bare monoclinic HfO2(001), surface Hf atom (bonded to 5 O, and to Cl of the adsorbate; 0.9 Å below the adsorbate-free surface's top heavy atom) beside intact adsorbed TaCl5, coverage 0.95 per nm² by r2SCAN on r2SCAN+rVV10 geometries (remark: the surface is metastable, as it has a lower form; at best metastable, as a reacted form is lower) -> Bader charge of Hf (ground state) 2.59 e, Bader charge of Hf (with the core hole, counting its charge) 2.72 e